DFT results

oxidation of the Si–Ge bond in Si(GeH3)3-GeH3 (a cluster model of SiGe) by aqueous H2O2 in the presence of HF, one-step oxidation by 1 molar preassociated etchant with 3 added explicit waters / ωB97M-V/C-PCM//B3LYP-D4 (remark: this method missed its lab check; ωB97M-V's barriers for Ge and SiGe are far above those from measured etch rates) / largest free energy barrier at 25 °C measured from the reactants or any preceding minimum 156.3 kJ mol⁻¹ / log₁₀(k_TST/s⁻¹) per bond (25 °C, [preassociated etchant] = 1 M) -14.6